DFT results

According to LDA on r2SCAN+rVV10 geometries, a free-standing (-111) film of 6 cation layers cut from monoclinic (P21/c) Hf0.5Zr0.5O2 (Hf and Zr in alternate planes, with 2 H2O taken up on each face, doped with 2 Y for Hf and 1 O vacancy per 44 Å² cell, dopants in the middle layers) (remark: not checked against measurements; sensitive to the arrangement of H; its sign can depend on which middle layer the dopants took) has a doping-induced change in the vacuum-level step (face with the higher undoped vacuum level minus face with the lower) of -0.19 eV.
At the LDA on r2SCAN+rVV10 geometries level, a free-standing (111) film of 6 cation layers cut from polar orthorhombic (Pca21) Hf0.5Zr0.5O2 (polar axis c, Hf and Zr in alternate planes, with 1 × (OH⁻ added on the positive face and H⁺ added on the negative face), doped with 2 N for O and 1 O vacancy per 45 Å² cell, dopants in the middle layers) (remark: not checked against measurements; sensitive to the arrangement of H; its sign can depend on which middle layer the dopants took) shows a change in vacuum-level offset upon doping (positive-polarization face minus negative-polarization face) of 0.11 eV.